Calculated properties

Formula & Symmetry & Case & Functional & Result \\
\hline
C$_{20}$H$_{12}$N$_4$NiS$_8$ & P-1 & at 2 GPa & r²SCAN+D3(BJ) & electronic DOS in a window of about ±0.4 eV centered on the Fermi energy 0.090 states/eV per atom; spin polarization around the Fermi energy -14.83 %; largest on-site spin moment 0.259 Bohr magnetons \\
Zr-Fe-Cu compound Zr$_2$Fe$_2$Cu & C2/c & - & HISS & calculated band gap 0.0 eV \\
magnesium zinc sulfide MgZnS$_2$ & P3m1 & - & DFT-LDA & softest optical mode frequency at q = 0 (negative if unstable) 71.75 cm⁻¹ \\
Co-Al compound Co$_5$Al & P-62m & at 8 GPa & SOGGA11 & electronic DOS in a window of about ±0.2 eV centered on the Fermi energy 1.380 states/eV per atom; spin polarization around the Fermi energy -62.42 %; largest on-site spin moment 1.390 Bohr magnetons; magnetocrystalline anisotropy per atom (positive favours an easy axis over an easy plane) -0.009 meV/atom; MAE per unit volume (positive for easy-axis anisotropy) -0.136 MJ/m³; orbital moment of the most magnetic element 0.073 Bohr magnetons \\